With r2SCAN+rVV10, we obtain for BN (P63/mmc) (layered hexagonal structure, in shear on (0001) along [2-1-10], other stresses relaxed) a distance between the B-N neighbours that the load stretches most (at 0% shear strain) of 1.443 Å, a distance between the B-N neighbours that the load stretches most (at 1.4% shear strain) of 1.443 Å, a distance between the B-N neighbours that the load stretches most (at 3.5% shear strain) of 1.443 Å, a distance between the B-N neighbours that the load stretches most (at 7% shear strain) of 1.443 Å, a distance between the B-N neighbours that the load stretches most (at 8.8% shear strain) of 1.443 Å and a distance between the B-N neighbours that the load stretches most (at 10.5% shear strain) of 1.443 Å.